Calculated properties

| crystal | space group | method | K0 [GPa] |
|---|---|---|---|
| EuGa2 | P6/mmm | r²SCAN | 52 |